Mg2Nb2O7 (P-1, triclinic)
functional: DFT-r2SCAN
remark: without LO-TO splitting
highest phonon wavenumber at q = 0 (without LO–TO splitting): 924 cm⁻¹

MgSnTeO6 (P-31c, trigonal), at 600 K
functional: DFT-r2SCAN
phonon thermal conductivity along the a axis: 5.2 W/mK
lattice contribution to the b-axis thermal conductivity: 5.2 W/mK
c-axis lattice thermal conductivity: 2.3 W/mK

Er(OH)2Cl (P21/m, monoclinic)
functional: r2SCAN+rVV10
cv at 298 K: 0.417 J g⁻¹ K⁻¹

CsP7 (Pbcm, orthorhombic), at 600 K
functional: r2SCAN+rVV10
lattice thermal conductivity (kL): 0.57 W/mK
κL (isotopically pure): 0.57 W/mK
polycrystalline lattice thermal conductivity (100 nm grain size): 0.55 W/mK
lattice thermal diffusivity: 0.38 mm²/s
volumetric heat capacity at constant volume: 1.52 MJ/(m³ K)
specific-heat-weighted anharmonic phonon linewidth in percent of frequency: 6.4